Computed values

Q: What does r²SCAN give for SrTiF6(110) (Fm-3m) (thickness t = 9.1 Å)?
A: The electron affinity is 4.75 eV.

Q: What does HSE06 give for the (110) surface of B2CS (I-42d) (5.8 Å film)?
A: The electron affinity is 3.90 eV.

Task: estimate the PBEsol result for BaV2O6(010) (C2/m) (thickness t = 7.5 Å).
Answer: electron affinity 3.72 eV

Task: estimate the rVV10 result for a 2D sheet of PbI2 (P3m1) (1 monolayer).
Answer: electron affinity 4.01 eV